At the PBEsol on r2SCAN geometries level, interstitial chromium diffusion in hexagonal HfB2 (hafnium boride) (P6/mmm) shows a magnetic moment of Cr in the lowest-energy state of 0.95 μB.